Simulation summary

Within PBEsol+SOC, Rh5Ni (P4/mmm) is found to have a theoretical electronic band gap of 0.00 eV.

Within hybrid DFT (HSE06), Sr2CdO3 (I4/mmm) is found to have a theoretical electronic band gap of 2.79 eV.